crystal; method; Θ_D (elastic) [K]
D022 Ni3W; GAM; 433.8